Calculated properties

Co3RuSi8 (space group Pm-3m)
functional: DFT (PBEsol)
remark: doubtful: it includes the strain energy of another functional's geometry
enthalpy of mixing ΔH_mix from the Fm-3m end members CoSi₂ and RuSi₂: 7.597 meV atom⁻¹

CoRu₃Si₈ (space group Pm-3m, cubic)
functional: AM05
remark: doubtful: it includes the strain energy of another functional's geometry
enthalpy of mixing ΔH_mix from the Fm-3m end members CoSi₂ and RuSi₂: -15.32 meV atom⁻¹